| crystal | case | theory | remark | result |
|---|---|---|---|---|
| vapor-phase N2H4 addition to WOCl4 producing W(NH2NH)(OH)Cl4 | - | PBE0-D3(BJ)//ωB97X-D3(BJ) | not checked against measurements | activation enthalpy at 298 K relative to the separated reactants on the singlet surface 30.4 kJ mol⁻¹ |
| monoclinic Ga2O3 | Cr atom occupying a Ga lattice site (CrGa), charge +2, spin 1/2, on the Ga site with 4 O at a mean 1.84 Å, about Cs symmetry, nucleus: Ga with 6 O at 1.91 to 2.14 Å, 3.4 Å from the atom with the most spin, mean of 2 alike | PBEsol on HSE06 geometries | the isotropic part lacks core polarization | gallium-69 contact hyperfine constant 7.87 MHz; b(⁶⁹Ga) (axial hf term, A∥ = a + 2b) 0.47 MHz |
| amorphous SiO2 with 4.1 OH per nm² | band of the bend of OH bonded to Si (the 3rd highest in wavenumber of 3 such; 4 modes per cell) at the reacting site before the step O-H* + SiMe3Cl → O-SiMe3* + HCl, 1.5 nm² cell | PBEsol | not checked against measurements; one small patch, and a learned potential made the glass; rough, from few k-points | IR intensity per cell summed over both in-plane directions 1000 km/mol |
| F(ads) on bare Ru(0001), atomic adsorption | 0.99/nm² coverage | vdW-DF2 | - | shortest F(adsorbate)-Ru(surface) bond length 2.31 Å |
| reaction CH2* → CH* + H* on Si-terminated ZrSi2(021) (axes c < a < b) | - | rev-vdW-DF2 | - | TS C···H distance (bond cleavage) 1.63 Å; modulus of the imaginary harmonic frequency of the transition structure on a rigid slab 1109 cm-1; total net Bader charge of the adsorbed species in the TS geometry -1.51 e; change in forward activation energy on including zero-point energy -0.14 eV |
| free pair of neutral titanium and mercury atoms | lowest state found, E(AB) − E(A) − E(B) | scalar-relativistic Hartree-Fock | not checked against measurements | interaction energy at a separation of 2.2 Å 2.855 eV; interaction energy at a separation of 2.4 Å 1.699 eV; interaction energy at a separation of 2.6 Å 1.074 eV |
| free pair of neutral calcium and tin atoms | lowest electronic state found, classical scattering, repulsive part of the potential, vs. center-of-mass energy | scalar-relativistic CCSD(T) | not checked against measurements | momentum transfer cross-section σ_mt at a collision energy of 100 eV 4.73 Å²; momentum transfer cross-section σ_mt at a collision energy of 300 eV 2.77 Å²; momentum transfer cross-section σ_mt at a collision energy of 1000 eV 1.42 Å²; momentum transfer cross-section σ_mt at a collision energy of 3000 eV 0.709 Å² |
| the gas-phase dissociative ionization e⁻ + GaCl(AsH3) → GaCl⁺ + AsH3 + 2 e⁻ | - | CCSD(T)//ωB97X-D3(BJ) | not checked against measurements | thermodynamic energy threshold E_thr at 0 K 10.02 eV |
| rearranged OH-terminated amorphous InGaZnO4 with 5.2 OH/nm² replaced by F | removal of one surface atom as GaF3(g), surface area of 1.16 nm² per cell | HSE06//r²SCAN+rVV10 | not checked against measurements; an upper bound; one patch of a glass that a learned potential made | lowest removal energy found among the sites, with any ligands supplied by the surface 5.04 eV |
| amorphous In-Ga-Zn oxide (In:Ga:Zn = 1:3:2) | O atom (bonded to 1 In, 1 Ga and 1 Zn; 2.78 Å from the defect) at an O vacancy holding one H (charge +1; as H on metal; the missing O was bonded to 2 Ga and 1 Zn; nearest metals Ga at 1.7 Å, Zn at 1.9 Å, Ga at 2.1 Å, Ga at 2.9 Å and In at 3.5 Å) | HSE06 on r²SCAN geometries | such values missed their lab check; a learned potential made the glass | ¹⁷O C_Q 4.77 MHz |
| amorphous In-Ga-Zn oxide (In:Ga:Zn = 1:3:6) | O atom (bonded to 1 Ga and 2 Zn; 3.02 Å from the defect) at an O vacancy holding one H (charge +1; as H on metal; the missing O was bonded to 2 Ga and 2 Zn; nearest metals Ga at 1.9 Å, Zn at 2.1 Å, Zn at 2.5 Å, Ga at 3.0 Å and Zn at 3.1 Å) | r2SCAN | not checked against measurements; a learned potential made the glass; without the cell's charged background, about 0.2 eV higher per unit of positive charge; with the core hole its sign may differ | O 1s XPS binding energy shift (initial-state approximation) referenced to the mean of all O sites in the defect-free film -0.43 eV; O 1s BE shift (initial state only, same atom, defective minus pristine) 0.05 eV |
| hydroxylated monoclinic HfO2(-111) surface (2.3 terminal OH/nm², 2.3 bridging OH/nm²) | surface O atom (bonded to Hf, and to Si of the adsorbate; accepting an H bond from O; level with the adsorbate-free surface's top heavy atom) beside the adsorbed product of the step O-H* + Si(OEt)4 → O-Si(OEt)3* + EtOH, adsorption density 0.76 nm⁻² | r²SCAN+rVV10 | the product may have lower forms | d(O–Hf) 2.04 Å; d(O–Si_ads) 1.64 Å; d(H···A) of the H-bond accepted from O 1.95 Å |